Formula	Symmetry	System	Functional	Remark	Result
(101) surface of α-cristobalite SiO2 with 4.9 Q³ silanols/nm²	-	band of the O-H stretch of hydrogen-bonded OH bonded to Si (the lower in wavenumber of 2 such; one mode per cell) at the reacting site after the step O-H* + SiMe3(NEt2) → O-SiMe2(NEt2)* + CH4, simulation cell of 1.6 nm²	r2SCAN+rVV10	the product may have lower forms	bond length averaged over the stretching bonds 1.031 Å; k∥ (Cartesian, interatomic, along the bond) 23.3 eV/Å²; H···N hydrogen bond distance 1.62 Å
uncovered (0001) face of cobalt	-	C atom (in CO; bonded to O, and to 3 Co of the surface) of reacted COS (split into CO (on Co) and S (on Co)), coverage = 1.19/nm2	r2SCAN ΔSCF on r2SCAN+rVV10 geometries	its lab check passed, but had no case like this; other products may be lower	C 1s core-level binding energy relative to EF (calibrated against one experimental peak) 285.22 eV
cleavage of iodine from surface-bound AlClI, with AlCl and I both staying adsorbed, on Ni2Al3(10-11) terminated by aluminum	-	-	harmonic transition-state theory on r2SCAN+rVV10//rev-vdW-DF2	the same calculation in rev-vdW-DF2 missed its lab check on barriers	log10(k1/s⁻¹), forward step, T = 200 °C 11.9; log10(k1/s⁻¹), forward step, T = 300 °C 11.9; log10(k1/s⁻¹), forward step, T = 400 °C 11.9; log10 of the backward rate constant in site⁻¹ s⁻¹ at 300 °C and unit coverages 5.9
Si0.5Ge0.5(100)-(2×1), with one H on each dimer atom	-	etch step (*Ge)(*Si)(*SiH)Ge(OH) + H2O(g) → (*Si)(*SiH)Ge(OH)2 + *GeH (H2O breaking the Ge-Ge back bond), at the Ge that starts bonded to O at 1.81, Si at 2.40, Si at 2.47 and Ge at 2.45 Å, whose 2.45 Å bond breaks, 1.22 nm² cell	r2SCAN+rVV10	one random arrangement of the alloy	product Ge-O bond length (new bond) 1.80 Å; product Ge-H bond length (new bond) 1.53 Å
hexagonal La2O3	#164	interstitial H neighboring La-site Zr, charge 0, C1 but nearly Cs symmetry, local vibrational mode: the highest of 5	HSE06 at r2SCAN's lattice	the structure may be metastable in r2SCAN	harmonic wavenumber for a supercell of 70 lattice sites with single-k-point sampling 1111 cm-1
fluorinated (-111) surface of monoclinic HfO2 with 18.3 fluorine atoms per square nanometer	-	one impact of a neutral 25 eV Cl atom, perpendicular incidence, path 1.14 Å from F lying 1.0 Å above the top and 1.30 Å from Hf lying 0.5 Å below the top, slab temperature 0 K	r2SCAN molecular dynamics	not checked against measurements; one trajectory, not a mean	number of the slab's bonds left broken between the atoms that remain, after relaxing 1; newly formed bond count in the slab among the atoms that remain, after relaxation 0.00
β-Si3N4(0001) with 6.0 NH2 and 6.0 NH per nm²	-	band of the N-H stretch of NH bonded to two Si (one mode per cell) at the reacting site after the step N-H* + HfCl4 → N-HfCl3* + HCl, 1.5 nm² cell	PBEsol	not checked against measurements; the product may have lower forms	absolute IR intensity A per cell (E-field perpendicular to the surface) 3.1 km/mol
cubic Y2O3	Ia-3	Ca on Y's site next to Hf on Y's site, charge 0, on the Y site with 6 O at 2.25 to 2.33 Å and the Y site with 6 O at 2.28 Å	r2SCAN	-	net Bader charge of one yttrium atom located 3.3 Å from the centre of the defect 2.20 e; net Bader charge of one oxygen atom located 3.7 Å from the centre of the defect -1.44 e; 2-atom average of the O net atomic charge (Bader) at 3.9 Å from the defect center -1.46 e; net Bader charge of one yttrium atom located 4.6 Å from the centre of the defect 2.20 e; net Bader charge of one yttrium atom located 5.2 Å from the centre of the defect 2.20 e